Compound  System  Method  Remark  Bader charge of N (ground state) [e]  Bader charge of N (with the core hole, counting its charge) [e]
β-Si3N4(0001) with 6.0 NH2 and 6.0 NH per nm²  surface N atom (bonded to H and Si, and to Zr of the adsorbate; accepting an H bond from N, donating an H bond to N; 0.1 Å above the adsorbate-free surface's top heavy atom) beside the adsorbed product of the step N-H* + Zr(NEtMe)4 → N-Zr(NEtMe)3* + HNEtMe, coverage 0.67 per nm²  r2SCAN on r2SCAN+rVV10 geometries  the product may have lower forms  -1.81  -1.49